Within r2SCAN+rVV10, a (100)-oriented surface of cherepanovite (RhAs) (14.1 Å film) (remark: doubtful: it includes the strain energy of another functional's geometry) is found to have a surface energy of 1.9 J/m².

Within DFT-LDA, SrPtIn(001) surface (P213) (14.0 Å film) (remark: doubtful: it includes the strain energy of another functional's geometry) is found to have a surface energy of 0.9 J/m².

Ti2InN(11-20) surface (R-3m) (4.6 Å film) was studied in DFT (r2SCAN), where its surface energy equals 1.8 J/m².

ordered Mg0.8Zn0.2In(001) surface (P-1) (13.5 Å film) was studied in DFT (PBEsol), where its surface energy equals 0.7 J/m².

IrZnIn2(0001) surface (P63/mmc) (8.6 Å film) was studied in HSE12 (remark: doubtful: it includes the strain energy of another functional's geometry), where its surface energy equals 1.1 J/m².

Within DFT (r2SCAN), the (001) surface of Y3Se2S2 (C2/m) (6.8 Å film) is found to have a surface energy of 0.5 J/m².

Within DFT (PBEsol), the (11-20) surface of Li2PbF6 (P-31m) (5.0 Å film) is found to have a surface energy of 0.4 J/m².

La2CoAlO6(11-20) surface (R-3) (10.7 Å film) was studied in r2SCAN+rVV10, where its surface energy equals 1.8 J/m².